an optimally tuned hybrid (PBE-based, with a spin-orbit correction) gives MoTe₂O₇ (P2₁/c) a min. direct gap minus Eg (optimally tuned hybrid DFT) of 0.06 eV.